Computed values

compound; case; theory; remark; Al 2p CEBE (zero at EF, scale calibrated to one measured line) [eV]
TaN(001)/m-HfO2(001)/TaN(001) MIM structure; "added Al atom (bonded to 3 O at 1.79 to 1.87 Å; 3.2 Å into the monoclinic HfO2(001) from the electrode's outer plane) at Al on Hf's site (3.2 Å into the monoclinic HfO2(001) from the electrode's outer plane) in a stack"; PBEsol ΔSCF on r2SCAN geometries; "atoms' shifts narrowly missed their lab check; one small model of the interface; the stack has a lower, rebuilt form; includes a wider rearrangement of the stack; atoms move off their sites; the oxide's binding energies are probably too high"; 74.66